Within r²SCAN, BaCa5Au6 in P2/m is found to have a density of states at the Fermi level of 0.62 per eV per atom.
Within r²SCAN+rVV10, AgBiP2S6 in P-1 is found to have a density-of-states mass of conduction electrons of 0.44 m₀, an effective conduction band density of states (300 K) of 7.3e+18 cm⁻³, an energy separation to the next conduction band of 0.91 eV, a hole mass of 2.0 m₀, a m_dh* of 3.6 m₀ and an effective valence band density of states (300 K) of 1.7e+20 cm⁻³.